formula; symmetry; expt.; theory; result
Pt2CoRh; C2/m; -; DFT (PBEsol); "lattice parameter a 8.898 angstrom; unit-cell edge length b 2.695 angstrom; c-axis lattice parameter 4.661 angstrom; mass density 16.68 g/cm3; average nearest-neighbor distance 2.658 angstrom; angle between the a and c axes of the conventional cell 100.3 °"
rutile (titanium dioxide); -; C44 = 125 GPa (rutile, single crystal, 293 K), Poisson's ratio = 0.278 (rutile, single crystal, 298 K, Hill average from single-crystal constants, ultrasonic pulse), longitudinal speed of sound = 9.21 km/s (rutile, isotropic polycrystalline average), transverse speed of sound = 5.04 km/s (rutile), Debye temperature = 781 K (rutile, from elastic constants, averaged acoustic velocities); MACE-MPA-0+D3(BJ) (machine-learned potential); "elastic stiffness constant C44 110.5 GPa; polycrystalline Poisson's ratio ν (Hill average) 0.293; polycrystalline P-wave velocity 8.995 km/s; polycrystalline transverse sound velocity 4.865 km/s; elastic Debye temperature θD 738.7 K"